r2SCAN+D3(BJ) predicts that ScAs₃Se₄Te₂ (Cm, no. 8) has a cell length a of 19.87 Å, a lattice constant b of 3.837 Å, a c of 6.902 Å, a theoretical density of 5.347 g/cm³, a mean nearest-neighbor separation of 2.555 Å and an angle β between the conventional lattice vectors a and c of 96.98 degrees.